bare (0001)-oriented cobalt surface, surface Co atom (bonded to 9 Co, and to W of the adsorbate; level with the adsorbate-free surface's top heavy atom) beside the adsorbed product of the step WF5* → WF4* + F* (earlier: WF6 dissociates at its bond to F), θ = 1.19 nm⁻² | PBEsol ΔSCF on r²SCAN+rVV10 geometries (remark: its lab check passed, but had no case like this; the product may have lower forms; about the mean of a spin-split line) | Co 2p3/2 binding energy shift relative to the substrate peak 0.40 eV